Computed values

amorphous Si$_{3}$N$_{4}$ with 4.3 NH$_{2}$ and 4.3 NH per 100 Å² of surface, reaction N-H* + HfCp(NMe2)3 → N-Hf(C5H5)(NMe2)2* + HNMe2 (HfCp(NMe2)3 = (cyclopentadienyl)tris(dimethylamido)hafnium), 1.16 nm² supercell
functional: rev-vdW-DF2//r2SCAN+rVV10
remark: r2SCAN+rVV10 missed its lab check on barriers; a lower, reacted state exists; its edge-sharing tetrahedra may be unusually reactive; one patch of a glass that a learned potential made; the slab has a lower form
barrier height measured from the adsorbed state: 0.66 eV

clean TiN(100) surface, reaction W(CO)6 → W(CO)5* + CO* at a full inhibitor layer of aniline (bound by aniline → C6H6N* + ½ H2; 4.5 per nm²), 1.78 nm² supercell
functional: rev-vdW-DF2//r2SCAN+rVV10
remark: not checked against measurements; an unconfirmed saddle; its electronic state is in doubt
barrier height measured from the adsorbed state: 2.43 eV

monoclinic HfO$_{2}$(001) after amination to coverages of 3.8 nm⁻² bridging NH$_{2}$ and 3.8 nm⁻² bridging OH, reaction N-H* + RuO4 → N-RuO3(OH)* (with one of the surface's N pulled off it and onto the Ru in the product's settled form), 1.06 nm² supercell
functional: HSE06-D3(BJ)//r2SCAN+rVV10
remark: r2SCAN+rVV10 missed its lab check on barriers; includes a rearrangement of the surface; the slab has a lower form
barrier height measured from the adsorbed state: 1.32 eV

clean (0001) surface of ruthenium, reaction Cu(dmap)2 → C10H23CuN2O2* + H* (by C-H scission; Cu(dmap)2 = bis(1-dimethylamino-2-propoxo)copper), 1.57 nm² supercell
functional: r2SCAN+rVV10
remark: this method missed its lab check on barriers; other bonds change too; the adsorbed molecule has a nearly broken bond
barrier height measured from the adsorbed state: 0.70 eV